Relaxed structures from a DFT study of F on O's site next to N on O's site in La2O3 (P-3m1); at a 6-fold site of O and a 4-fold site of O

They can include metastable forms, forms that only their symmetry keeps from distorting, and reference structures, such as a clean host or a free molecule. Many lattices were held, and may come from another functional. Learned potentials proposed many of the starting structures, and made any amorphous part.

A supercell with the defect (1 F, 28 La, 1 N and 40 O atoms), relaxed in r2SCAN:
70
Lattice="9.8381 -3.408 0 1.9676 -10.224 -6.127 -1.9676 10.224 -6.127" pbc="T T T"
La 7.877 -4.547 -10.769
La 1.961 -1.126 -10.754
La 5.906 -1.144 -10.749
La -0.064 2.246 -10.723
O 9.839 -5.671 -10.1
O 3.922 -2.251 -10.122
O 7.867 -2.283 -10.077
O 5.916 1.126 -10.068
O 1.969 1.178 -10.14
O 5.866 -7.951 -8.251
O 9.817 -7.927 -8.308
O 7.885 -4.528 -8.306
O 1.959 -1.108 -8.32
O 5.905 -1.141 -8.301
O 7.898 2.245 -8.318
O -0.012 2.279 -8.313
O 3.954 2.273 -8.319
N 3.935 -4.573 -8.244
La 1.935 -5.632 -7.684
La 5.93 -5.637 -7.689
La 3.929 -2.298 -7.661
La 1.975 1.153 -7.653
La 7.858 -9.083 -7.635
La 9.847 -5.66 -7.645
La 7.86 -2.262 -7.617
La 5.916 1.123 -7.627
La 3.927 4.542 -7.639
La 0.022 4.551 -7.642
O 1.966 3.363 -6.154
O 5.924 3.392 -6.159
O -0.031 6.811 -6.155
O 5.914 -10.222 -6.134
O 9.797 -10.249 -6.091
F 3.942 -6.879 -6.102
O 7.912 -6.85 -6.08
O 5.971 -3.351 -6.063
O 1.906 -3.335 -6.08
O 0.004 0.006 -6.12
O 7.852 -0.011 -6.136
O 3.926 0.065 -6.102
O 3.965 6.828 -6.148
La 5.978 -7.984 -4.597
La 9.854 -7.944 -4.635
La 3.947 -4.456 -4.627
La 7.862 -4.541 -4.618
La 1.952 -1.145 -4.637
La 5.917 -1.127 -4.614
La 3.922 2.249 -4.616
La 0.005 2.266 -4.606
La 7.856 2.286 -4.635
La 1.964 5.67 -4.534
O 2.026 -5.691 -4.029
O 5.862 -5.694 -4.018
O 3.939 -2.257 -3.953
O -0.048 4.529 -3.984
O 3.978 4.524 -3.992
O 9.828 -5.676 -3.938
O 7.892 -2.261 -3.931
O 1.956 1.118 -3.936
O 5.893 1.15 -3.947
O 7.845 -4.556 -2.179
O 3.944 -4.53 -2.19
O 1.972 -1.16 -2.168
O 5.901 -1.131 -2.168
O 0.035 2.282 -2.117
La 9.829 -5.708 -1.517
La 3.948 -2.28 -1.48
La 7.869 -2.272 -1.506
La 1.963 1.061 -1.536
O 9.824 -3.415 -0.007

A supercell with the defect (1 F, 28 La, 1 N and 40 O atoms), relaxed in HSE06:
70
Lattice="9.8381 -3.408 0 1.9676 -10.224 -6.127 -1.9676 10.224 -6.127" pbc="T T T"
La 7.88 -4.544 -10.76
La 1.959 -1.123 -10.742
La 5.907 -1.146 -10.74
La -0.066 2.242 -10.706
O 9.839 -5.668 -10.094
O 3.919 -2.254 -10.124
O 7.866 -2.283 -10.068
O 5.915 1.122 -10.063
O 1.969 1.177 -10.126
O 5.862 -7.951 -8.263
O 9.817 -7.926 -8.311
N 3.933 -4.575 -8.251
O 7.882 -4.531 -8.307
O 1.959 -1.109 -8.318
O 5.9 -1.146 -8.303
O 7.897 2.242 -8.324
O -0.016 2.278 -8.308
O 3.957 2.277 -8.316
La 9.848 -5.659 -7.652
La 1.931 -5.632 -7.704
La 5.929 -5.638 -7.71
La 3.927 -2.303 -7.674
La 1.976 1.157 -7.657
La 0.02 4.552 -7.65
La 7.854 -9.08 -7.645
La 7.855 -2.263 -7.621
La 5.918 1.119 -7.634
La 3.93 4.545 -7.649
O 1.963 3.355 -6.158
O 5.941 3.395 -6.161
O -0.044 6.813 -6.161
O 3.974 6.84 -6.153
O 9.793 -10.255 -6.087
O 5.908 -10.219 -6.138
F 3.943 -6.892 -6.099
O 7.909 -6.862 -6.076
O 9.837 -3.407 -6.115
O 1.899 -3.327 -6.077
O 5.973 -3.35 -6.058
O 7.836 -0.014 -6.138
O 3.926 0.078 -6.098
O 7.856 6.815 -6.126
La 5.981 -7.986 -4.582
La 9.851 -7.946 -4.628
La 3.948 -4.453 -4.61
La 7.86 -4.539 -4.607
La 1.946 -1.149 -4.631
La 5.917 -1.125 -4.606
La 3.919 2.243 -4.613
La 0.002 2.264 -4.599
La 7.851 2.291 -4.629
La 1.961 5.67 -4.525
O 2.027 -5.69 -4.025
O 5.862 -5.692 -4.01
O 3.937 -2.257 -3.951
O -0.051 4.53 -3.989
O 3.977 4.526 -4
O 9.824 -5.679 -3.936
O 7.89 -2.26 -3.928
O 1.952 1.117 -3.94
O 5.892 1.153 -3.945
O 7.844 -4.555 -2.181
O 3.944 -4.527 -2.186
O 1.969 -1.158 -2.173
O 5.899 -1.127 -2.173
O 0.033 2.284 -2.126
La 1.961 1.059 -1.551
La 9.828 -5.713 -1.526
La 3.947 -2.274 -1.49
La 7.865 -2.27 -1.513

A supercell with the defect (1 F, 28 La, 1 N and 40 O atoms), relaxed in PBEsol:
70
Lattice="9.8381 -3.408 0 1.9676 -10.224 -6.127 -1.9676 10.224 -6.127" pbc="T T T"
O 9.822 -3.406 -12.248
La 7.88 -4.542 -10.761
La 1.957 -1.12 -10.744
La 5.909 -1.146 -10.742
La -0.066 2.244 -10.708
O 9.84 -5.668 -10.09
O 3.918 -2.252 -10.12
O 7.867 -2.283 -10.063
O 5.915 1.122 -10.061
O 1.97 1.178 -10.121
O 5.863 -7.953 -8.272
O 9.816 -7.927 -8.311
N 3.932 -4.572 -8.264
O 7.882 -4.532 -8.309
O 1.958 -1.109 -8.321
O 5.901 -1.146 -8.305
O 7.896 2.242 -8.328
O -0.017 2.278 -8.313
O 3.959 2.276 -8.319
La 9.849 -5.658 -7.651
La 1.932 -5.635 -7.704
La 5.927 -5.641 -7.71
La 3.926 -2.3 -7.674
La 1.976 1.159 -7.656
La 0.02 4.552 -7.65
La 7.851 -9.081 -7.644
La 7.855 -2.263 -7.62
La 5.919 1.119 -7.633
La 3.931 4.544 -7.647
O 1.964 3.349 -6.163
O 5.942 3.394 -6.161
O -0.05 6.813 -6.164
O 3.98 6.844 -6.153
O 9.796 -10.259 -6.08
O 5.909 -10.218 -6.143
F 3.945 -6.885 -6.105
O 7.901 -6.866 -6.072
O 5.966 -3.353 -6.055
O 9.836 -3.408 -6.116
O 1.905 -3.329 -6.076
O 7.838 -0.015 -6.139
O 3.926 0.079 -6.097
La 5.981 -7.983 -4.584
La 9.851 -7.947 -4.631
La 3.949 -4.453 -4.61
La 7.859 -4.541 -4.61
La 1.946 -1.15 -4.632
La 5.916 -1.127 -4.608
La 3.918 2.242 -4.616
La 0.001 2.262 -4.601
La 7.851 2.291 -4.629
La 1.96 5.672 -4.531
O 2.026 -5.689 -4.014
O 5.864 -5.691 -3.998
O -0.05 4.53 -3.983
O 3.975 4.527 -3.994
O 9.824 -5.681 -3.936
O 3.937 -2.255 -3.944
O 7.887 -2.262 -3.928
O 1.951 1.115 -3.936
O 5.892 1.151 -3.943
O 7.847 -4.555 -2.183
O 3.945 -4.525 -2.187
O 1.967 -1.158 -2.176
O 5.9 -1.128 -2.175
O 0.03 2.281 -2.134
La 9.829 -5.715 -1.524
La 3.946 -2.271 -1.489
La 7.864 -2.273 -1.511
La 1.96 1.061 -1.55

A supercell with the defect (1 F, 28 La, 1 N and 40 O atoms), relaxed in RPBE:
70
Lattice="9.8381 -3.408 0 1.9676 -10.224 -6.127 -1.9676 10.224 -6.127" pbc="T T T"
La 7.879 -4.546 -10.772
La 1.961 -1.123 -10.753
La 5.907 -1.146 -10.75
La -0.066 2.246 -10.719
O 9.841 -5.669 -10.101
O 3.922 -2.252 -10.125
O 7.866 -2.285 -10.075
O 5.919 1.123 -10.069
O 1.97 1.179 -10.136
O 5.864 -7.95 -8.255
O 9.816 -7.926 -8.305
N 3.934 -4.572 -8.253
O 7.886 -4.53 -8.304
O 1.96 -1.109 -8.315
O 5.904 -1.144 -8.297
O 7.898 2.244 -8.316
O -0.013 2.278 -8.306
O 3.957 2.274 -8.312
La 1.938 -5.629 -7.689
La 5.927 -5.634 -7.694
La 3.93 -2.305 -7.662
La 1.976 1.154 -7.65
La 7.855 -9.08 -7.634
La 9.847 -5.659 -7.643
La 7.86 -2.264 -7.613
La 5.918 1.12 -7.624
La 3.929 4.543 -7.636
La 0.023 4.552 -7.637
O 1.966 3.363 -6.155
O 5.928 3.394 -6.157
O -0.032 6.812 -6.157
O 9.801 -10.25 -6.087
O 5.912 -10.219 -6.136
F 3.943 -6.874 -6.102
O 7.908 -6.853 -6.079
O 5.965 -3.359 -6.067
O 1.912 -3.34 -6.082
O 0.002 0.003 -6.121
O 7.848 -0.011 -6.135
O 3.928 0.065 -6.1
O 3.968 6.832 -6.149
La 5.981 -7.984 -4.593
La 9.857 -7.948 -4.637
La 3.949 -4.455 -4.623
La 7.861 -4.545 -4.619
La 1.953 -1.146 -4.642
La 5.916 -1.125 -4.616
La 3.921 2.248 -4.62
La 0.003 2.266 -4.609
La 7.854 2.288 -4.637
La 1.963 5.671 -4.535
O 2.028 -5.691 -4.025
O 5.864 -5.694 -4.013
O 3.94 -2.255 -3.954
O -0.048 4.53 -3.989
O 3.977 4.526 -3.998
O 9.828 -5.678 -3.943
O 7.89 -2.262 -3.936
O 1.954 1.117 -3.943
O 5.893 1.151 -3.949
O 7.848 -4.556 -2.176
O 3.946 -4.528 -2.184
O 1.972 -1.16 -2.168
O 5.902 -1.128 -2.166
O 0.035 2.284 -2.12
La 9.831 -5.71 -1.518
La 3.949 -2.278 -1.477
La 7.87 -2.27 -1.506
La 1.962 1.059 -1.54
O 9.826 -3.411 -0.005
